WMoGe2Si2 (Amm2); HSE06 (remark: doubtful: it includes the strain energy of another functional's geometry); formation energy -0.2 eV/atom
KCO2H(100) surface (Cmcm), 11.7 Å slab; r2SCAN; distance between the film's outermost nuclei 10.93 Å; shortest distance between two atoms 1.108 Å
MgHgZnS3 (Imm2); r2SCAN; hole mass (harmonic mean over directions) 0.470 m_e
SnPb2MgTe4 (P2/m), Mg_i (q = 0), 32-atom supercell, elemental reference states; TM (remark: doubtful: it includes the strain energy of another functional's geometry); formation energy 0.8 eV